Calculated properties

CsCdP (P4/nmm) was studied in HSE06, where its formation energy per atom equals -0.4 eV/atom.